Computed values

HSE predicts that a near-interface Ga vacancy with added H in an amorphous Al<sub>2</sub>O<sub>3</sub>/amorphous InGa<sub>3</sub>Zn<sub>2</sub>O<sub>8</sub> stack (2.2 Å into the amorphous InGa3Zn2O8 from interface 1) (remark: one site in one model; a metastable level; the defect moves or rebonds away from this site; this method missed its lab check) has a (-1/-2) charge transition level above the VBM of amorphous InGa<sub>3</sub>Zn<sub>2</sub>O<sub>8</sub> of 1.10 eV.

TASK predicts that substitutional tungsten (W_Ga) near the interface in an amorphous HfO<sub>2</sub>-on-InGa<sub>3</sub>Zn<sub>2</sub>O<sub>8</sub> stack, both layers amorphous (1.5 Å into the amorphous InGa3Zn2O8 from interface 1) (remark: one site in one model; the glass itself may hold the carrier; includes a wider rearrangement of the stack; the same calculation in HSE06 missed its lab check) has a (+3/+2) charge transition level above the VBM of amorphous InGa<sub>3</sub>Zn<sub>2</sub>O<sub>8</sub> of 2.54 eV.